When an In atom (bonded to 6 O; 2.93 Å from the defect) at interstitial H (charge -1; as H on metal; nearest metals Zn at 1.6 Å, Zn at 1.7 Å, Zn at 2.7 Å, In at 2.9 Å and Zn at 3.2 Å) in amorphous In-Zn oxide (In:Zn = 1:3) is calculated with LAK on r2SCAN geometries (remark: such values missed their lab check, which had only other elements; a learned potential made the glass; usually not the lowest form at this charge; includes a lasting rearrangement of the glass), the quadrupole coupling C_Q of ¹¹⁵In is -257 MHz.